Calculated properties

Task: estimate the r2SCAN+SOC result for ordered Ge0.5Si2Sn0.5C2 (Cm).
Answer: density of states within about 0.4 eV of the Fermi energy 0.096 states/eV per atom

Task: estimate the PBEsol result for Se-site As (next to 1 Cu and 2 Sb) in BaCu2Sb2Se6 (P-1) (1 in 18).
Answer: ΔE_sub 1.25 eV

Task: estimate the PBEsol result for Fe-site Ru in Co2Fe2MnNi7 (P4/mmm) (1 in 8).
Answer: density of states within about 0.4 eV of the Fermi energy 0.993 states/eV per atom, degree of spin polarisation around EF -16.11 %, total spin magnetic moment of the cell 61.48 μB and maximum local spin moment 3.146 μB

Task: estimate the optB86b-vdW result for Ge-site Ga (next to 2 Ni and 1 Pt) in Ge4NiPtZr2 (Pm) (1 in 16).
Answer: density of states within about 0.4 eV of the Fermi energy 0.434 states/eV per atom

Q: What does SevenNet-0 (machine-learned potential) give for Ba3ScTi2O9 (P-3m1)?
A: The bulk modulus B is 138 GPa.

Task: estimate the PET-OMAD-S (machine-learned potential) result for MoNbW4 (C2/m).
Answer: bulk modulus B 265 GPa

Task: estimate the HSE06 result for Ti-site Zr in C3Nb3Ta2Ti (R3) (1 in 4).
Answer: density of states within about 0.4 eV of the Fermi energy 0.390 states/eV per atom

Q: What does PBEsol give for ordered In0.2Ga0.8Sb (100) (Imm2) (6.6 Å film)?
A: The electron affinity (EA) is 4.63 eV.

Q: What does PBEsol give for Br2ClInSr (010) (P21/m) (11.8 Å film)?
A: The γ_surf is 0.20 J/m2.

Task: estimate the HSE06 result for Ba4LaMg5 (110) (P4/mmm) (11.8 Å film).
Answer: vacuum work function 2.52 eV

Task: estimate the PBEsol result for a (100)-oriented slab of GaPd2Y (about 7 Å thick, with Al for the outermost Ga).
Answer: density of states within about 0.2 eV of the Fermi energy 0.649 states/eV per atom

Task: estimate the SevenNet-l3i5 (machine-learned potential) result for Au2CuNi3Sn6 (P-31m) (remark: without LO-TO splitting).
Answer: ω_max(Γ) 213 cm⁻¹

Q: What does r2SCAN give for Ge3LaNi (I4mm)?
A: The lattice parameter a is 4.406 angstrom and the lattice parameter c is 9.681 angstrom.

Q: What does r2SCAN give for InZr2 (10-10) (P63/mmc) (8.7 Å film)?
A: The γ_surf is 1.81 J/m2.

Task: estimate the HSEsol result for Ca3RuFe2O9 (P-3m1).
Answer: density of states within about 0.4 eV of the Fermi energy 0.093 states/eV per atom, degree of spin polarisation around EF 36.41 % and maximum local spin moment 3.803 μB

Q: What does r2SCAN give for a neutral S vacancy (site 1 of 4) in Cd3S2Te (Cm) (36-atom cell, from the pure elements)?
A: The formation enthalpy is 3.14 eV.

Task: estimate the PBEsol result for C1b MnPtSn.
Answer: density of states within about 0.4 eV of the Fermi energy 0.600 states/eV per atom, degree of spin polarisation around EF -16.19 %, Hill shear modulus 28.71 GPa, Hill-averaged Young's modulus 79.78 GPa, elastic modulus C11 151.4 GPa and elastic modulus C12 105.0 GPa

Q: What does PET-OMAD-S (machine-learned potential) give for AlGeTa4 (I422)?
A: The volume per atom is 16.6 A^3/atom.

Task: estimate the LDA result for a (10-10) film of Y3Ni2CuAl3 (about 12 Å thick (on the ordered crystal's own axes)).
Answer: vacuum work function 3.28 eV

Q: What does r2SCAN give for Cd-site Cu (site 5 of 7) in Cd7Se6Te (R3m) (1 in 21)?
A: The ΔE_sub is 1.78 eV.

Q: What does r2SCAN give for Cl-site Br in a sheet of Cl2CoO8 (1 in 6)?
A: The total spin magnetic moment of the cell is 9 μB and the maximum local spin moment is 2.649 μB.

Q: What does mTASK give for CsCuNa2S2 (I4mm)?
A: The computed largest spacing between adjacent energy levels near the Fermi level is 4.408 eV and the computed gap between the highest occupied and lowest unoccupied levels is 4.408 eV.

Q: What does PET-OMAD-S+D3(BJ) (machine-learned potential) give for Sr3In3Sn2GeH3 (R3)?
A: The Hill shear modulus is 26.91 GPa, the Hill-averaged Young's modulus is 67.00 GPa, the highest Γ-point phonon frequency of the simulation cell is 1115 cm⁻¹, the energy of mixing ΔE_mix (reference states: SrInGeH and SrInSnH, both in space group P3m1) is 1.580 meV per atom, the ν_VRH is 0.245 and the speed of sound (longitudinal, polycrystalline) is 3.678 km s⁻¹.

Task: estimate the r2SCAN result for ScZrCoZn (F-43m).
Answer: density of states within about 0.4 eV of the Fermi energy 0.702 states/eV per atom

Q: What does r2SCAN give for Hf2ZrN (Pnna)?
A: The lattice parameter a is 5.611 angstrom, the lattice parameter b is 5.155 angstrom, the lattice parameter c is 9.807 angstrom, the density is 10.82 g/cm³, the mean nearest-neighbour (NN) spacing is 2.240 angstrom and the shortest interatomic contact is 2.225 angstrom.

Task: estimate the r2SCAN result for Al-site Ge in AlBr4Cu (P-42c) (1 in 4).
Answer: lattice parameter a 5.747 angstrom, lattice parameter c 10.73 angstrom, average nearest-neighbor distance at the 4-coordinate dopant site 2.529 angstrom and change in average atomic volume 1.038 %

Q: What does SOGGA give for Ca2Pt3Rh (R-3m)?
A: The density of states within about 0.4 eV of the Fermi energy is 0.543 states/eV per atom.

Task: estimate the PBEsol result for Zr6TiC7 (C2/m).
Answer: density of states within about 0.4 eV of the Fermi energy 0.167 states/eV per atom

Task: estimate the HSE06 result for Ga2MnRh3 (11-20) (P-3m1) (6.3 Å film) (remark: doubtful: it includes the strain energy of another functional's geometry).
Answer: γ_surf 1.84 J/m2

Q: What does WC give for ordered Hg0.2Zn0.8Te (100) (I-4m2) (6.5 Å film)?
A: The valence band maximum below the vacuum level is 5.07 eV.

Q: What does r2SCAN+SOC give for H6RuSr2 (111) (Fm-3m) (13.0 Å film)?
A: The electron affinity (EA) is 0.83 eV.

Task: estimate the HSE06 result for O4RuY (001) (P21/c) (7.2 Å film) (remark: doubtful).
Answer: electron affinity (EA) 4.71 eV